With r2SCAN+U, we obtain for LaNiInRuO6 in P-1 an energy above competing phases of 34 meV/atom.
With r2SCAN+rVV10, we obtain for V2O5 in C2/m an energy above competing phases of 151 meV/atom.
Calculations on W$_{9}$C in P1 with DFT (r2SCAN) yield an energy above competing phases of 70 meV/atom, a cohesive energy of 7.90 eV/atom and a states at Fermi level of 0.34 per eV per atom.
With DFT (r2SCAN), we obtain for Sc5C3As in Cmcm an energy above competing phases of 18 meV/atom and a states at Fermi level of 0.17 per eV per atom.
Calculations on Tl$_{3}$In$_{2}$O$_{5}$(OH)$_{5}$ in Pmn2$_{1}$ with r2SCAN+rVV10 yield an energy above competing phases of 7 meV/atom.
Calculations on GaMo$_{3}$N$_{5}$ in Cm with DFT (r2SCAN) yield an energy above competing phases of 81 meV/atom and a states at Fermi level of 0.09 per eV per atom.
With DFT (r2SCAN), we obtain for BaCoRuO$_{5}$ in P4$_{2}$/mmc an energy above competing phases of 136 meV/atom.
Calculations on Be$_{2}$AlGe$_{2}$N$_{5}$ in P2$_{1}$ with DFT (r2SCAN) yield an energy above competing phases of 8 meV/atom.
Calculations on Pt$_{3}$Zn$_{5}$Sn$_{2}$ in P6$_{3}$/mmc with DFT (r2SCAN) yield an energy above competing phases of 27 meV/atom, a cohesive energy of 3.55 eV/atom and a states at Fermi level of 0.25 per eV per atom.
Calculations on Ni$_{6}$Ga$_{3}$GeAs$_{2}$ in Pmn2$_{1}$ with DFT (r2SCAN) yield an energy above competing phases of 31 meV/atom and a states at Fermi level of 0.30 per eV per atom.
With DFT (r2SCAN), we obtain for CaMg$_{15}$Si$_{8}$ in F$\bar{4}$3m an energy above competing phases of 29 meV/atom.
With DFT (r2SCAN), we obtain for SrYSnSb$_{3}$ in P3m1 an energy above competing phases of 38 meV/atom, a cohesive energy of 3.64 eV/atom and a states at Fermi level of 0.21 per eV per atom.
With DFT (r2SCAN), we obtain for Sr$_{2}$ZnSiS$_{5}$ in P2$_{1}$/c an energy above competing phases of 43 meV/atom.
With r2SCAN+rVV10, we obtain for SrCaMoTe$_{4}$ in P2/m an energy above competing phases of 58 meV/atom and a cohesive energy of 4.09 eV/atom.
Calculations on CaMgRh$_{2}$O$_{5}$ in P2$_{1}$/m with DFT (r2SCAN) yield an energy above competing phases of 52 meV/atom and a cohesive energy of 5.11 eV/atom.
With DFT (r2SCAN), we obtain for Rb$_{2}$SrBeH$_{6}$ in P2$_{1}$ an energy above competing phases of 34 meV/atom and a cohesive energy of 2.53 eV/atom.